{"compound": "monoclinic HfO2", "system": "substitutional calcium impurity at the hafnium site paired with a substitutional niobium impurity at the hafnium site (Ca_{Hf}–Nb_{Hf}), charge -2, spin 1/2, about C1 symmetry, nucleus: Nb with 7 O at 1.95 to 2.27 Å, part of the defect and with the most spin", "method": "HSE06", "net spin on the atom (in its Voronoi cell) [electrons]": 0.759, "net s spin on the atom (in its PAW sphere) [electrons]": 0.005, "net p spin on the atom (in its PAW sphere) [electrons]": 0.006, "net d spin on the atom (in its PAW sphere) [electrons]": 0.741}
{"compound": "splitting of surface-bound SiH3Cl into adsorbed SiH2Cl and one hydrogen adatom on the silicon-terminated (112) face of tetragonal WSi2 precovered with 6.4 bromine atoms per square nanometer", "system": "1.24 nm² cell", "method": "RPBE//rev-vdW-DF2", "remark": "the surface itself rearranges; the layer has a lower arrangement that the search missed; the layer rearranges into a higher form than its reference, and a lower one may exist; the reactant is unbound in this method, so this means little", "activation barrier from the adsorbed reactant [eV]": 1.86}
{"compound": "amorphous indium gallium zinc oxide with an atomic ratio of In:Ga:Zn = 2:1:1", "system": "O vacancy with one H 2.3 Å away (charge 0; as H on metal; the missing O was bonded to 4 In; the metals nearest to the vacant site are In at 1.9 Å, In at 2.3 Å, In at 2.6 Å, In at 2.8 Å and In at 3.5 Å)", "method": "r²SCAN", "remark": "not checked against measurements; a learned potential made the glass; this form is never the stable one in HSE06", "standard deviation of the whole ESR pattern from In, Ga and H hyperfine splittings [mT]": 336.5, "standard deviation of the whole ESR pattern from In, Ga and H hyperfine splittings (without the nucleus that adds most) [mT]": 36.0, "participation ratio of the spin (as a share of a cell of about 170 atoms)": 0.041}
{"compound": "amorphous In-Zn oxide (In:Zn = 5:1)", "system": "O atom (of a hydroxyl; neighbours In at 2.12 Å (which has 5 O), In at 2.21 Å (6 O); H at 0.993 Å; 0.99 Å from the defect) at interstitial H (charge +1; as a hydroxyl; nearest metals In at 2.6 Å, In at 2.7 Å, In at 2.8 Å, In at 2.9 Å and In at 3.1 Å), 1 eV broadening, energy scale calibrated to ZnO's measured peak", "method": "LAK with a full core hole on r2SCAN geometries", "remark": "such values missed their lab check; a learned potential made the glass", "onset of the O K-edge absorption (where the cross-section reaches 0.25 Mb) [eV]": 532.88, "centroid of the O K-edge absorption (over 528 to 548 eV) [eV]": 539.08, "peak energy of the O K-edge absorption (1st of 2 peaks) [eV]": 534.6, "peak energy of the O K-edge absorption (2nd of 2 peaks) [eV]": 538.2}
{"compound": "wet-etch step in which HF in water breaks the Sn-O bond of the SnO2 cluster model Sn(OH)3-OSn(OH)3", "system": "2 further explicit waters, etchant at 1 mol/L, an alternative to the lowest path found, a path on which the metal first binds the new group", "method": "ωB97M-V/C-PCM//B3LYP-D4", "remark": "this method missed its lab check; the metal has fewer neighbors than in many solids, so may react far more easily than its film; the metal may hold too few waters; ωB97M-V's barriers on metals are below measured ones; forms with a further bridge, which can be much lower, were left out", "Gibbs energy barrier at 25 °C (largest rise from the reactants or any minimum reached first) [kJ/mol]": 47.5}
{"compound": "surface reaction SiH3CH3(ads) → SiH2CH3(ads) + H(ads) on Co/Si-terminated CoSi(100) initially covered with CH2CHCH2 at 3.4 per nm²", "system": "1.17 nm² cell", "method": "r2SCAN+rVV10//rev-vdW-DF2", "remark": "the same calculation in rev-vdW-DF2 missed its lab check on clean surfaces' barriers; the layer rearranges into a higher form than its reference, and a lower one may exist; the barrier may be too high, as the path starts above the reactants' lowest state; the slab's lower magnetic state isn't used", "activation barrier from the adsorbed reactant [eV]": 0.33, "reverse activation barrier from the separately adsorbed products [eV]": 0.45}
{"compound": "gaseous HfCl3(hmds)", "system": "name: (bis(trimethylsilyl)amido)trichlorohafnium", "method": "binary-encounter-Bethe (BEB) theory on Hartree-Fock orbitals with an ωB97M-V threshold", "remark": "not checked against measurements", "total electron-impact ionization cross section at 10 eV [Å²]": 0.0864, "total electron-impact ionization cross section at 12 eV [Å²]": 0.406, "total electron-impact ionization cross section at 15 eV [Å²]": 3.25, "total electron-impact ionization cross section at 20 eV [Å²]": 12.0, "total electron-impact ionization cross section at 30 eV [Å²]": 24.3, "total electron-impact ionization cross section at 50 eV [Å²]": 34.4}
{"compound": "wurtzite AlN", "space_group": "P63mc", "system": "substitutional oxygen impurity at the nitrogen site paired with a substitutional titanium impurity at the aluminum site (O_{N}–Ti_{Al}), charge +1, spin 1/2, about Cs symmetry, nucleus: Al with 4 N at 1.89 to 1.90 Å, 3.18 Å from the atom with the most spin, mean of 2 alike", "method": "DD-PBE0 on HSE06 geometries", "quadrupole coupling eQVzz/h of ²⁷Al [MHz]": 1.28, "net spin on the atom (in its Voronoi cell) [electrons]": 0.004}